First-principles data

formula & symmetry & system & theory & E$_{vac}$ − E$_{CBM}$ [eV] \\
\hline
ordered SrSn$_{0.5}$Ge$_{0.5}$Te$_2$(1 0 -1) slab & #10 & outermost layer SrGeTe$_2$, subsurface Te, from the bulk band edges & HSE06 & 2.89 \\